| compound | symmetry | case | functional | result |
|---|---|---|---|---|
| LaPd4Sb2 | P42/mnm | (310) surface | r2SCAN | E_vac − EF 3.94 eV |
| AlLa5Te4 | I4/m | - | r2SCAN | modulus of rigidity 28 GPa; modulus of elasticity in tension 72 GPa |
| Ga2Co3Mn3(0001) surface | R3m | - | r2SCAN | γ_surf 2.11 J m-2 |
| Bi3SbO7 | P-1 | - | HSE06 | total magnetic moment per atom 0.00 Bohr magnetons per atom |